Simulation summary

HSE run on SrLiSeF (space group P4/nmm) (remark: doubtful) finished: hole eff. mass (directional harmonic avg.) = 0.758 m_0
GGA-PBEsol run on MgCd2HgSe4 (space group P3m1) (remark: doubtful: the gap is so narrow that the bands may be inverted) finished: hole eff. mass (directional harmonic avg.) = 0.120 m_0
r²SCAN run on Ca3Sn2O7 (space group I4/mmm) finished: hole eff. mass (directional harmonic avg.) = 1.224 m_0
DFT-LDA run on C4H4I2ZnN2 (space group C2/c), constrained to the C4H4I2HgN2 lattice finished: hole eff. mass (directional harmonic avg.) = 0.738 m_0
GGA-PBEsol run on Al3GaSe6 (space group Cm), (001) plane strained biaxially by +3%, remaining dimensions unchanged finished: hole eff. mass (directional harmonic avg.) = 0.560 m_0, energy difference ΔE with respect to the unstrained lattice = 8.598 meV/atom, average in-plane stress (tensile positive) = 1.756 GPa
DFT-LDA run on Ag3SO4F (space group P-43m) finished: hole eff. mass (directional harmonic avg.) = 1.259 m_0
optB88-vdW run on CsGaTe2 (space group Ama2), +1.5% [100]/[001] shear strain finished: hole eff. mass (directional harmonic avg.) = 0.927 m_0
HSE06+D3 run on C22H14N2 (space group P2_1/c), pressure: 1 GPa (remark: doubtful) finished: hole eff. mass (directional harmonic avg.) = 2.106 m_0
rev-vdW-DF2 run on stibnite Sb2S3, +0.75% biaxial strain parallel to (100) finished: hole eff. mass (directional harmonic avg.) = 0.793 m_0, energy difference ΔE with respect to the unstrained lattice = 0.701 meV/atom, average in-plane stress (tensile positive) = 0.637 GPa
GGA-PBEsol run on BiO2 (space group C2/c) finished: hole eff. mass (directional harmonic avg.) = 1.818 m_0
BEEF-vdW run on AlB4N5 (space group Imm2) (remark: doubtful) finished: hole eff. mass (directional harmonic avg.) = 0.810 m_0
r²SCAN run on Sr4Hf3O10 (space group I4/mmm), +0.5% biaxial strain parallel to (110) finished: hole eff. mass (directional harmonic avg.) = 1.377 m_0, energy difference ΔE with respect to the unstrained lattice = 0.577 meV/atom, average in-plane stress (tensile positive) = 1.453 GPa
r2SCAN+rVV10 run on C4H11NO2Se (space group Pmn21) finished: hole eff. mass (directional harmonic avg.) = 1.386 m_0
r2SCAN+D3(BJ) run on SeS (space group P1), +1% biaxial strain parallel to (001) (remark: doubtful: it relaxed to a cell whose proportions differ from the given one's by over 8%) finished: hole eff. mass (directional harmonic avg.) = 0.594 m_0, energy difference ΔE with respect to the unstrained lattice = 0.144 meV/atom, average in-plane stress (tensile positive) = 0.181 GPa
GGA-PBEsol run on SrGa2Te4 (space group Cccm) (remark: doubtful: the gap is so narrow that the bands may be inverted) finished: hole eff. mass (directional harmonic avg.) = 0.255 m_0
rev-vdW-DF2 run on SnPb7Se4Te4 (space group Pm), -0.8% biaxial strain parallel to (010) (remark: doubtful: the gap is so narrow that the bands may be inverted) finished: hole eff. mass (directional harmonic avg.) = 0.098 m_0
PBEsol+D3(BJ) run on C14H14Cl2ZnN2O (space group P-1), constrained to the C14H14Cl2HgN2O lattice (remark: doubtful) finished: hole eff. mass (directional harmonic avg.) = 2.583 m_0
vdW-DF-cx run on HfPt2S6 (space group C2/m) finished: hole eff. mass (directional harmonic avg.) = 0.769 m_0
GGA-PBEsol run on Pb5ZnSeTe5 (space group P3m1) (remark: doubtful: the gap is so narrow that the bands may be inverted) finished: hole eff. mass (directional harmonic avg.) = 0.214 m_0
GGA-PBEsol run on Al4BAs5 (space group I-4m2), on the lattice of Al4BP5 finished: hole eff. mass (directional harmonic avg.) = 0.267 m_0
GLLB-SC run on CaCdPH (space group P63mc) finished: hole eff. mass (directional harmonic avg.) = 0.652 m_0
r2SCAN+rVV10 run on C8H4N2S2 (space group P21/c), at 6 GPa finished: hole eff. mass (directional harmonic avg.) = 1.559 m_0
r2SCAN+rVV10 run on C4H6Cl10Si4 (space group P-1), pressure: 4 GPa finished: hole eff. mass (directional harmonic avg.) = 1.680 m_0
DFT-LDA run on Na2AuCuSe2 (space group C2/m) (remark: doubtful: the gap is so narrow that the bands may be inverted) finished: hole eff. mass (directional harmonic avg.) = 0.665 m_0